When CdZn3S4 (space group P-43m) is calculated with BSE on r²SCAN, the sulfur K-edge XANES linear dichroic signal is 0.00 Mb and the BSE core-exciton binding energy of the first S K-edge peak is -1.1 eV.
We ran BSE on r²SCAN on AgPS (space group No. 62) and found that its sulfur K-edge XANES linear dichroic signal is 0.33 Mb and its BSE core-exciton binding energy of the first S K-edge peak is -0.5 eV.
We ran BSE on r²SCAN on K2Cu2ThS4 (space group No. 12) and found that its sulfur K-edge XANES linear dichroic signal is 0.20 Mb and its BSE core-exciton binding energy of the first S K-edge peak is -0.3 eV.
We ran BSE on r²SCAN on Cu2MgSiSe2S2 (space group No. 5) and found that its sulfur K-edge XANES linear dichroic signal is 0.26 Mb and its BSE core-exciton binding energy of the first S K-edge peak is -3.1 eV.